[HSE06+D3(BJ)] monoclinic Bi2SrO4 (space group #12), -0.75% biaxial strain in the (100) plane: mean atomic volume = 17.0 Å³/atom
[HSEsol+SOC] PdNiCu4 (space group P4/mmm): mean atomic volume = 11.7 Å³/atom
[Stillinger-Weber (force field)] trigonal Hg3Cd3Se5Te (space group #156), -1.5% biaxial strain in the (10-10) plane (remark: without LO-TO splitting): maximum zone-center phonon frequency (no LO-TO splitting) = 255 cm⁻¹
[r2SCAN meta-GGA] tetragonal AlInNi2Pt2Ti2 (space group #115): lowest optical phonon frequency at Γ (imaginary shown as negative) = 63.69 cm⁻¹